r2SCAN run on C on O's site near the interface of amorphous SiO2 on amorphous InGaZnO4 (model 2), in the amorphous SiO2, 1.7 Å away from interface 1 (remark: one site in one model; shallow levels aren't counted; includes a wider rearrangement of the stack; a more oxidized form may be more stable) finished: thermodynamically stable charge state with EF at the valence band maximum of amorphous InGaZnO4 = 4 e